Calculated properties

According to RPBE//rev-vdW-DF2, the reaction Ru(chd)(CO)3* → Ru(cyclo[CH2CHCHCHCHCH])(CO)3* + H* on Ru(10-15) precovered with 5.9 O per nm² (1.69 nm² cell, chd: 1,3-cyclohexadiene) (remark: the layer rearranges into a higher form than its reference, and a lower one may exist; the search may have missed a lower arrangement of the layer; the clean surface was searched harder than the layer; it binds differently on the clean surface) has an E_TS(covered) − E_TS(clean), both relative to the gas phase of 1.85 eV.